PET-MAD-S 1.6 (machine-learned potential) run on Cs2Cd2SPo2 (C2/m, No. 12), neutral native cadmium interstitial, 28-site supercell, all Δμ = 0 relative to the elemental phases finished: ΔE_f = 1.32 eV
BEEF-vdW run on TaTi4C5 (I4/m, No. 87), substitutional silicon on the carbon site (next to 2 Ta and 4 Ti), site fraction 1/15 (remark: doubtful: it includes the strain energy of another functional's geometry) finished: substitution energy = 3.50 eV